First-principles data

[RPBE-D3//r²SCAN+rVV10] Ta(NtBu)(NEt2)3 adsorbed on bare Si(100), with buckled dimers (p(2×2)), coverage 0.42 per nm², reacted: split into TaC12H29N3 (on Si) and C4H10N (on Si), 1 Ta-N bond opened (remark: the same calculation in r2SCAN+rVV10 missed its lab check; other products may be lower): reactive adsorption energy relative to the gas-phase molecule (negative = exothermic) = -3.11 eV
[ωB97M-V//r²SCAN+rVV10] atomic N adsorbed on α-cristobalite SiO2(101) with 2.4 OSiMe3 and 2.4 OH per nm², coverage 0.61 per nm², reacted: CH3N (with CH3 from the surface, on Si) (remark: not checked against measurements; one of several forms of this termination; other products may be lower): reactive adsorption energy relative to the gas-phase molecule (negative = exothermic) = -3.50 eV